Computed values

zinc-blende BP in F$\bar{4}$3m, #216, Ni interstitial, each chemical potential set to the energy per atom of the pure element by rev-vdW-DF2 with HSE06 band edges (remark: a lower state may be missing; not checked against measurements) → defect formation energy with E$_{F}$ halfway between the VBM and CBM 2.77 eV, thermodynamically stable charge state at E$_{F}$ = E$_{VBM}$ + E$_{g}$/2 0.00 e
an N dangling bond (backed by three Ga) near the interface of Si3N4 on the polar faces of GaN, 0.9 Å into the GaN from interface 2, the N face, (000-1), of GaN against Si3N4, total charge 0, reaction: N• + H2 → N-H + H by r2SCAN (remark: one path at one site in one model; the released atom ends up bonded, not free; an end point may not be fully relaxed; only H's modes are counted; not checked against measurements) → zero-point energy correction to the forward activation energy, with hydrogen -0.074 eV, zero-point energy contribution to the forward reaction barrier for deuterium -0.053 eV, ΔE$_{ZPE}$,rev (H) -0.194 eV, zero-point shift of the backward barrier, ²H -0.137 eV, ZPE correction to the reaction energy (H) 0.120 eV, ΔE$_{ZPE}$ (reaction, D) 0.085 eV
non-crystalline In–Ga–Zn oxide with [In]:[Ga]:[Zn] = 3:1:2, In atom (bonded to 5 O; 3.98 Å from the defect) at interstitial H (charge +1; as a hydroxyl; nearest metals Ga at 2.7 Å, In at 2.8 Å, In at 2.8 Å, In at 2.8 Å and Zn at 2.9 Å) by HSE06 on r2SCAN geometries (remark: such values missed their lab check, which had only other elements; a learned potential made the glass; includes a lasting rearrangement of the glass) → ¹¹⁵In C_Q -194 MHz
clean Pt(111) surface, HfCl4 adsorbed on a full inhibitor layer of butanethiol (bound by BuSH → C4H9S* + ½ H2; 5.4 per nm²), A = 1.67 nm² per cell by optB88-vdW//r2SCAN+rVV10 (remark: not checked against measurements) → molecular ΔE$_{ads}$ (negative for binding) -0.50 eV
polar orthorhombic (Pca21) ZrO$_{2}$, polar-phase (111) in-plane lattice, ε$_{∥}$ = 0%, this phase in its lowest-energy epitaxial orientation by r2SCAN (remark: not checked against measurements) → ΔE vs. polar Pca21 film 0.0 meV per formula unit
alpha-quartz O$_{2}$Si, Sc-on-Si substitution, spin magnetic moments of 1 and 0 μB in charge states 0 and -1, respectively by r2SCAN (remark: such energies were too low in their lab check) → vertical transition energy for radiative electron capture, initial charge state 0 5.11 eV, vertical photoionization energy for electron emission from charge state -1 6.28 eV, vertical emission energy for radiative capture of a hole by the defect in charge state -1 0.32 eV, vertical valence-band-to-defect transition energy, initial charge 0 1.49 eV
gaseous SiEtF, name: ethylfluorosilicon by binary-encounter-Bethe (BEB) theory on Hartree-Fock orbitals with an ωB97M-V threshold (remark: not checked against measurements) → maximum total ionisation cross section by electron impact 9.48 Å², electron ionization (EI) cross-section peak energy 74 eV
Ir(111) with one fcc-bound O atom per four top-layer Ir atoms (2×2 periodicity), C atom (in C5H4N; bonded to H and 2 C; one of 3 alike) of reacted pyridine (split into C5H4N (on Ir and O) and H (on Ir)), adsorbate coverage of 0.98 per nm² by r2SCAN ΔSCF on r2SCAN+rVV10 geometries (remark: not checked against measurements; other products may be lower) → core-level C 1s binding-energy shift (relative to C bonded to H and 2 C in gaseous pyridine, 1.39 and 1.39 Å from its heavy neighbours, after adding the adsorbate-free surface's work function) -1.10 eV, initial-state part of the C 1s shift (relative to C bonded to H and 2 C in gaseous pyridine, 1.39 and 1.39 Å from its heavy neighbours, after adding the adsorbate-free surface's work function) 1.06 eV, final-state (screening) part of the C 1s shift (relative to C bonded to H and 2 C in gaseous pyridine, 1.39 and 1.39 Å from its heavy neighbours, after adding the adsorbate-free surface's work function) -2.16 eV
the gas-phase reaction SiCl3(CH2CH2CH3) + SiH(NH2)3 → SiHCl2(CH2CH2CH3) + SiCl(NH2)3, second reactant: a molecular model of a hydride on nitride; surface modeled: silicon nitride by transition-state theory with Eckart tunneling on r2SCAN-D4//ωB97X-D3(BJ) (remark: not checked against measurements) → log₁₀[k$_{∞}$(100 °C)/(cm³ molec⁻¹ s⁻¹)] -32.5, log₁₀[k$_{∞}$(200 °C)/(cm³ molec⁻¹ s⁻¹)] -29.0, log₁₀[k$_{∞}$(300 °C)/(cm³ molec⁻¹ s⁻¹)] -26.7, log₁₀[k$_{∞}$(400 °C)/(cm³ molec⁻¹ s⁻¹)] -25.1
adsorbed CH$_{3}$CH(O)CHN(CH$_{2}$)CH$_{2}$ on Si-terminated NiSi$_{2}$(111) by rev-vdW-DF2 (remark: this method missed its lab check) → formation energy referenced to gas-phase CH$_{4}$, NH$_{3}$, H$_{2}$O and H$_{2}$ 3.82 eV
cubic Ir$_{3}$Ta in Pm$\bar{3}$m, #221, γ-line for a rigid shift of 1/2[1$\bar{1}$0] on the (111) plane, slip between atomic layers separated by 2.25 Å by r2SCAN (remark: not checked against measurements) → unstable stacking fault energy γ$_{usf}$ with in-plane relaxation also allowed 1480 mJ/m², fractional slip displacement at the energy maximum, with lateral as well as normal relaxation 0.7
c-Si, Hf interstitial, charge +2, spin 1, about C3v symmetry, nucleus: Si with 4 Si at 2.34 to 2.45 Å and 1 Hf at 2.85 Å, 2.85 Å from the atom with the most spin, mean of 3 alike by r2SCAN on HSE06 geometries (remark: the ground state is unsure; the isotropic part lacks core polarization) → ²⁹Si isotropic hyperfine coupling constant -8.31 MHz, ²⁹Si dipolar hyperfine coupling T (A∥ = a$_{iso}$ + 2T) -6.63 MHz
a-Al$_{2}$O$_{3}$ (7.2 OH/nm²), bis(ethylcyclopentadienyl)ruthenium adsorbed on a full inhibitor layer of bis(dimethylamino)dimethylsilane (bound by SiMe2(NMe2)2 + H* → SiC4H12N* + C2H7N; 1.8 per nm²), less one molecule per cell,, A = 1.11 nm² per cell by ωB97M-V//r2SCAN+rVV10 (remark: not checked against measurements; one patch of a glass that a learned potential made; the slab has a lower form) → molecular ΔE$_{ads}$ (negative for binding) -1.31 eV
polar orthorhombic (Pca21) Hf$_{0.5}$Zr$_{0.5}$O$_{2}$ with Fe on 6.25% of the cation sites and compensating vacancies on 1.56% of the O sites, cell relaxed to zero stress, single Hf$_{15}$Zr$_{15}$Fe$_{2}$O$_{63}$ SQS, all units switched together through Pbcm, oxygen penetrating the cation planes by PBEsol (remark: not checked against measurements) → polarization switching barrier 135.3 meV per formula unit, E$_{reversed}$ − E$_{initial}$ (dopants fixed in place) 4.2 meV per formula unit, spontaneous polarisation along c, taken as half the switched charge 68.0 μC/cm2
the reaction SiH3CH3* → CH3* + SiH3* on Ru/Si-terminated CsCl-type RuSi(110) by optB88-vdW//rev-vdW-DF2 (remark: not checked against measurements) → reaction energy for separately adsorbed reactants and products 0.63 eV
gaseous Mo(C2H4)(CO)⁻, doublet, anion of: carbonyl(ethylene)molybdenum by ωB97M-V//ωB97X-D3(BJ) (remark: a ground state's spin is unsure) → electronic energy of the sextet relative to the doublet -0.02 eV, electronic spin-state splitting E$_{quartet}$ − E$_{doublet}$ -0.01 eV
non-crystalline In–Ga–Zn oxide with [In]:[Ga]:[Zn] = 1:3:6, In atom (neighbours O at 2.08, 2.15, 2.17, 2.17 and 2.25 Å; nearest metal Zn at 3.04 Å; 5.01 Å from the defect) at an O vacancy (charge +1; the missing O was bonded to 1 In and 2 Zn; nearest metals In at 2.0 Å, Zn at 2.5 Å, Zn at 2.9 Å, Zn at 2.9 Å and Zn at 3.0 Å) by LAK on r2SCAN geometries (remark: not checked against measurements; a learned potential made the glass; it may ionize in a larger cell; the isotropic part lacks core polarization; this form is never the stable one in HSE06) → isotropic hyperfine interaction with the indium-115 nucleus 227 MHz, ¹¹⁵In hyperfine coupling tensor principal component (smallest in magnitude) 220 MHz, ¹¹⁵In hyperfine coupling tensor principal component (intermediate in magnitude) 220 MHz, principal ¹¹⁵In hyperfine coupling constant of greatest magnitude 241 MHz
gaseous ZrCpF, name: (cyclopentadienyl)fluorozirconium by CCSD(T)//ωB97X-D3(BJ) (remark: not checked against measurements; a ground state's spin is unsure) → adiabatic electron affinity EA_ad 0.57 eV, vertical electron detachment energy of the anion 0.60 eV
gas-phase abstraction reaction of NbI$_{5}$ with SiH$_{3}$ to give NbI$_{4}$ and SiH$_{3}$I by CCSD(T)//ωB97X-D3(BJ) (remark: the same calculation in ωB97M-V missed its lab check on transition metals' reaction enthalpies) → ΔH$_{rxn}$ at 298 K -177.2 kJ/mol
CH$_{3}$CCHCCH$_{2}$(ads) on NiAl(110) with Al/Ni termination by rev-vdW-DF2 (remark: this method missed its lab check) → formation energy ΔE$_{f}$ with respect to gaseous CH$_{4}$ and H$_{2}$ 5.33 eV
a shorted capacitor of wurtzite Al0.67Sc0.33N (0001) between Mo(110) electrodes, 8 cation planes thick, ordered alloy with zigzag chains of the rarer cation, bcc Mo strained to fit the film, abrupt single-domain model, with 1 N added for each outermost cation at its top interface, polarized away from the top interface, at the interface that the polarization points toward by r2SCAN+rVV10 (remark: not checked against measurements; an electrode reconstructed) → area-normalised count of contacts from film nitrogen to electrode molybdenum 1.2 per nm², smallest interatomic separation between film-side N and electrode-side Mo 2.62 Å, mean contact distance d(N_film–Mo_electrode) 2.62 Å, area-normalised count of contacts from film aluminum to electrode molybdenum 16.9 per nm², smallest interatomic separation between film-side Al and electrode-side Mo 2.76 Å, mean contact distance d(Al_film–Mo_electrode) 2.95 Å
free-standing rutile (P42/mnm) GeO$_{2}$(110) slab with 2 cation layers, bare surfaces by one-shot HSE06 on r2SCAN+rVV10 orbitals and geometries (remark: not checked against measurements) → specific surface energy (mean of both faces) 0.82 J/m2, energy with the rutile-structured bulk (P42/mnm) taken as zero 459.4 meV per cation
the gas-phase dissociative electron attachment e⁻ + AlPhCl2 → AlCl2 + Ph⁻ by CCSD(T)//ωB97X-D3(BJ) (remark: not checked against measurements) → thermochemical threshold at 0 K 2.97 eV
Al-terminated θ-CuAl2(101) with a flat, clean surface, cleaved so that the top layer lies 0.34 Å above the next layer, (Cu), 1×1 cell by LAK + Boltzmann transport (remark: the same calculation in r2SCAN missed its lab check on pure metals) → surface diffuseness 1 − p (0 = fully specular) 0.942, resistivity increase due to surface scattering times film thickness, per surface, for thick films, averaged over the direction of current flow 14.40 μΩ cm nm, thickness-normalised excess resistivity Δρ·d for one surface of a thick film, current in the [010] direction 15.21 μΩ cm nm, thickness-normalised excess resistivity Δρ·d for one surface of a thick film, current in the [10$\bar{1}$] direction 13.62 μΩ cm nm, complement of the specularity parameter, 1 - p, before structural relaxation (0 for specular scattering) 0.971, surface-scattering contribution to the resistivity–thickness product per surface, thick-film limit, for fully diffuse scattering (p = 0) 15.29 μΩ cm nm
amorphous In-Ga-Zn oxide (In:Ga:Zn = 1:1:2), O atom (bonded to 1 In and 3 Zn; to 4 Zn without the defect; 2.20 Å from the defect) at an O vacancy (charge +2; the missing O was bonded to 2 In and 2 Zn; nearest metals Zn at 2.1 Å, In at 2.1 Å, In at 2.5 Å, Zn at 2.7 Å and Zn at 3.3 Å) by HSE06 on r2SCAN geometries (remark: such values missed their lab check; a learned potential made the glass) → ¹⁷O C_Q 4.28 MHz
gas-phase ion-pair formation e⁻ + CH2C≡CH → C2H⁻ + CH2⁺ + e⁻, parent molecule: propargyl radical by PBE0-D3(BJ)//ωB97X-D3(BJ) (remark: not checked against measurements) → thermochemical threshold at 0 K 13.99 eV
gas-phase dissociative ionization e⁻ + TeMe(NCO) → TeMe + NCO⁺ + 2 e⁻ by B2GP-PLYP-D3(BJ)//ωB97X-D3(BJ) (remark: not checked against measurements) → thermochemical threshold at 0 K 14.36 eV
gas-phase dissociative ionization e⁻ + GaMe(NEt2) → GaMe⁺ + NEt2 + 2 e⁻ by r2SCAN-D4//ωB97X-D3(BJ) (remark: not checked against measurements) → thermochemical threshold at 0 K 9.27 eV
reaction Co(EtCp)* → Co(cyclo[C(CHCH3)CHCHCHCH])* + H* on Co(0001) by RPBE//rev-vdW-DF2 (remark: this method puts whole depositions too far uphill) → reaction energy for separately adsorbed reactants and products 0.94 eV
cubic MgO in Fm$\bar{3}$m, #225, B-on-Mg substitution next to a Mg vacancy, lowest-energy configuration for each charge state by HSE06 (remark: the supercell may bias an open shell's anisotropy; not checked against measurements) → lowest principal elastic dipole moment at charge 0 (positive sign: defect expands the lattice) -2.7 eV, intermediate principal elastic dipole component, charge 0 (sign convention: positive = expansive) 0.5 eV, largest eigenvalue of the defect force-dipole tensor at charge 0 (positive when the defect expands the lattice) 6.8 eV
SiH(SiH$_{3}$)$_{2}$-Br + OH⁻ (Si-Br cleavage in water, cluster model of halogen-etched Si), reactants plus 3 explicit H2O, etchant conc. 1 M, direct non-adduct route by ωB97M-V/SMD//B3LYP-D4 (remark: this method missed its lab check; rough, as its top isn't a saddle) → ΔG‡ component at 25 °C from the electronic energy in vacuum -65.4 kJ/mol, continuum solvation correction ΔΔG_solv to the free-energy barrier at 25 °C 41.0 kJ/mol, ΔZPVE term in ΔG‡ (25 °C) 6.6 kJ/mol, ΔH‡_thermal (25 °C, excl. ZPE) 0.3 kJ/mol, −TΔS contribution to ΔG‡ at 25 °C 52.0 kJ/mol
Cu solute at the fcc Rh Σ5 (001) twist boundary, on Rh sites, solute coverage 2.77 atoms/nm² by PBEsol + Landauer transport (remark: the same calculation in r2SCAN missed its lab check on pure metals' clean boundaries; may not be converged) → Δγ$_{GB}$ (specific resistance change from the clean GB) 0.047 fΩ m², area-normalized resistance 0.468 fΩ m², 1 − T̄ (T̄ = mean electron transmission probability) 52.5 %, ballistic Landauer conductance per unit area 1.121 ×10¹⁵ S/m²